According to BEEF-vdW, orthorhombic CaLaFe2C2 (space group Imma) has a calculated band gap E_g of 0.00 eV.
According to LC-ωPBE, trigonal SiBiS3 (space group P-31m) has a calculated band gap E_g of 5.50 eV.